| crystal | system | theory | C_Q(⁶⁹Ga) [MHz] | spin density integrated over the atom's Voronoi cell [electrons] |
|---|---|---|---|---|
| wurtzite gallium nitride | interstitial gold, charge +2, spin 1/2, about Cs symmetry, nucleus: Ga with 4 N at 1.88 to 2.22 Å, 1 Au at 2.33 Å and 3 Ga at 2.57 to 2.73 Å, part of the defect, 3.54 Å from the atom with the most spin | PBEsol on HSE06 geometries | -47.3 | 0.001 |